{"formula": "C4 Si3 Ta1", "sg": "P3m1", "case": "neutral tantalum vacancy, supercell of 32 atoms", "xc": "GFN1-xTB (tight binding)", "density of states within about 0.4 eV of the Fermi energy [states/eV per atom]": 0.273}
{"formula": "C1 Si7", "sg": "P-4m2", "case": "neutral carbon vacancy, supercell of 32 atoms", "xc": "DFT (PBEsol)", "density of states within about 0.4 eV of the Fermi energy [states/eV per atom]": 0.113}
{"formula": "Mo1 N1", "sg": "P63/mmc", "case": "neutral nitrogen vacancy, supercell of 32 atoms", "xc": "RPBE", "density of states within about 0.4 eV of the Fermi energy [states/eV per atom]": 0.410}
{"formula": "Hf1 Se4 Sn1", "sg": "C2/m", "xc": "DFT (PBE)", "remark": "doubtful", "density of states within about 0.4 eV of the Fermi energy [states/eV per atom]": 0.224}
{"formula": "Bi1 K2 Pb3", "sg": "R-3m", "xc": "DFT-LDA", "remark": "doubtful: the k-mesh, or the interpolation on it, may be too coarse", "density of states within about 0.4 eV of the Fermi energy [states/eV per atom]": 0.438}
{"formula": "Pd1 Pt5 Si3", "sg": "C2", "case": "gold incorporated on the palladium sublattice, substitution level 1/4", "xc": "r2SCAN meta-GGA", "density of states within about 0.4 eV of the Fermi energy [states/eV per atom]": 0.260}
{"formula": "S3 Se1 Ta1 W1", "sg": "P3m1", "xc": "DFT-LDA", "remark": "doubtful", "density of states within about 0.4 eV of the Fermi energy [states/eV per atom]": 0.347}
{"formula": "C1 Hf4 N1", "sg": "Cmmm", "xc": "BLYP", "density of states within about 0.4 eV of the Fermi energy [states/eV per atom]": 0.512}